Task: estimate the the RPA on a reaction (on r2SCAN's orbitals) result for trigonal GeSiTe₃ (P3̄1m).
Answer: RPA-calculated energy liberated on incorporation of O₂ 9.05 eV per molecule

Task: estimate the r²SCAN result for the (101̄4) surface plane of rhombohedral Zr₂FeCo₃ (R3̄m).
Answer: surface energy γ 2.36 J/m2

Task: estimate the r²SCAN result for monoclinic Mn₂FeSbO₆ (Pc).
Answer: energy of the lowest non-altermagnetic order relative to the lowest altermagnetic order -3.7 meV per magnetic atom

Q: What does r²SCAN give for the (1 1 1) surface plane of orthorhombic SrAg₂GeS₄ (Ama2)?
A: The surface energy γ is 0.50 J/m2.